ZnAl2Rh2O7 (P63mc) by TASK → calculated Eg,dir^TASK − Eg,fund^TASK 0.24 eV